Computed values

1. AsH3 on the siloxane-terminated α-quartz SiO2(0001) surface, adsorbed as the whole molecule, 0.70 per square nanometre: RPBE-D3//r2SCAN+rVV10 (remark: not checked against measurements) adsorption energy E_ads (negative = exothermic) -0.22 eV